DFT results

We ran r2SCAN+D3(BJ)+SOC on PdV(001) [P4/nmm] (17.8 Å film) and found that its work function is 4.8 eV.